Calculated properties

1. paraelectric antimony sulfide iodide (space group Pnma, no. 62): MS2 elastic constant C33 13.2 GPa, elastic constant C44 14.8 GPa, elastic constant C66 9.1 GPa
2. HfB2O5 (space group P2_1/c, no. 14): r²SCAN+rVV10 elastic constant C33 468 GPa, elastic constant C44 161 GPa, elastic constant C66 138 GPa